Simulation summary

PBEsol+SOC predicts that GaBAs2 (P-4m2) has an average electron effective mass of 0.25 m_e.